Formula, Space group, System, Theory, Remark, Result
titanium mononitride, No. 225, "random vacancies on the Ti sublattice, c = 5.8/100 per lattice site, or 12% relative to Ti sites only", PBEsol, -, "g(EF), electronic density of states per atom at the Fermi level 0.30 states/(eV atom)"
elementary step WCl3* + * → WCl2* + Cl* on W(110), -, -, harmonic transition-state theory on RPBE//rev-vdW-DF2, "the barrier may be far too high, as the path may not begin at the reactant's lowest pose; further bonds break past the saddle", "log₁₀ of the forward rate constant kf (s⁻¹) at 200 °C 5.0; log₁₀ of the forward rate constant kf (s⁻¹) at 300 °C 6.4; log₁₀ of the forward rate constant kf (s⁻¹) at 400 °C 7.3; log10 of the reverse rate coefficient in s⁻¹ per surface site at 300 °C, for unit coverages of the reacting species 0.6"
Co(C6H5O2)(H2O)4⁺ (aq), -, "octahedral, quartet, ligand bound by 1 phenolic O and 1 phenolic OH, protonated at coordinated phenolic O; ligand, in any protonation state: catecholate", ωB97M-V/SMD//B3LYP-D4 with no outer waters, -, q_IAO(Co) 1.42 e; intrinsic atomic orbital charge on the catecholate ligand -0.76 e; average H2O ligand charge (IAO) 0.09 e; IAO charge on the most positive H 0.435 e; net spin population (α − β) on Co 2.79
ZrO2:Ba (3.12 cat%) in the monoclinic P21/c phase with compensating V_O on 1.56% of sites, -, "in-plane lattice fixed to the polar phase's (001) plane at +2% biaxial strain, most stable orientation of this phase, one Zr31BaO63 special quasirandom structure", PBEsol, not checked against measurements, "⟨ε^S⟩, static relative permittivity 20.9; εzz(0) at fixed strain, z along the film normal, long and twofold axes perpendicular to z 23.3; mean high-frequency relative permittivity 5.25; lowest principal clamped static permittivity ε^S 17.7; intermediate principal clamped static permittivity ε^S 21.5; highest principal static relative permittivity at constant strain 23.4"
electron-impact dissociative attachment of AsF3 gas forming AsF2 and F⁻, -, -, B2GP-PLYP-D3(BJ)//ωB97X-D3(BJ), not checked against measurements, 0 K thermochemical threshold energy 1.57 eV
"Pt/Ru(2 ML)/Pt(111) with the overlayer pseudomorphic, single adatom", -, -, RPBE, not checked against measurements; the added element's arrangement is assumed, lowest hopping diffusion barrier 0.382 eV
random wurtzite Ga0.917Sc0.083N alloy, -, -, r2SCAN, -, mean q_Bader(Ga) 1.66 e; mean q_Bader(Sc) 1.90 e; mean q_Bader(N) -1.68 e
a-SiO2 with a surface OH coverage of 4.1 per nm², -, "reaction O-[C3H9Si]* + Ru(EtCp)(dmpd) → O-Ru(EtCp)* + [C3H9Si]dmpd (Ru(EtCp)(dmpd) = (2,4-dimethylpentadienyl)(ethylcyclopentadienyl)ruthenium) at a full inhibitor layer of (dimethylamino)trimethylsilane (bound by SiMe3(NMe2) + H* → SiC3H9* + C2H7N; 2.8 per nm²), less one molecule per cell,, surface cell area 1.45 nm², p = 10 Pa", transition-state theory on optB88-vdW//r2SCAN+rVV10, "not checked against measurements; a higher saddle may lie on the way; from a constrained structure, not a true saddle; one patch of a glass that a learned potential made; the slab has a lower form; with estimated vibrations", "log10 k_fwd (k_fwd in s⁻¹, adsorbed reactant) at 250 °C -13.9"
monatomic O adsorbate on a slab of Co(0001) with H filling every fcc hollow, -, "coverage 1.19 per nm², reacted: OH (with H from the surface, on Co)", vdW-DF2, not checked against measurements; other products may be lower, "reaction energy for chemisorption from the gas, with reaction at the surface (negative = exothermic) -4.69 eV"
polycrystalline fcc Ir interconnect line with a 1 nm nonconducting liner, -, "aspect ratio of 2, T = 295 K, totally diffuse walls, grain length matching line width", r2SCAN + a Boltzmann-Landauer line model, not checked against measurements; some of the line model's inputs missed their lab checks; the comparison may favor copper; the functionals differ widely on the bulk resistivity, ratio of its resistance to that of a Cu line with a 1 nm liner at 10 nm trench width 1.61; ratio of its resistance to that of a Cu line with a 1 nm liner at 20 nm trench width 1.79; ratio of its resistance to that of a Cu line with a 1 nm liner at 50 nm trench width 2.15
Pca2₁ HfO2, -, "(001) film, -2% biaxial strain, homogeneous switching via Pbcm with O crossing the cation planes", RPA@r2SCAN on r2SCAN+rVV10 geometries, not checked against measurements, polarization reversal barrier 181.8 meV per formula unit
"Sn(tBu)(NMe2)3 adsorbed on hydroxylated α-Al2O3(0001), with 15.3 bridging OH per nm²", -, associative (non-dissociative) adsorption at 0.73 nm⁻², r2SCAN+rVV10, -, "slab deformation energy 0.06 eV; ΔE_def of the adsorbate 0.18 eV; interaction energy of the deformed adsorbate and surface -1.32 eV; ΔEc,nl on adsorption (nonlocal dispersion term) -0.71 eV"